Calculated properties

[r²SCAN] tetragonal Pd₂VHf₂ in I4/mmm, #139 (remark: doubtful: the cell and its end members may not have kept one structure): ΔH_mix relative to V₃Pd₂ (I4/mmm) and Hf₃Pd₂ (I4/mmm) = -138.3 meV atom⁻¹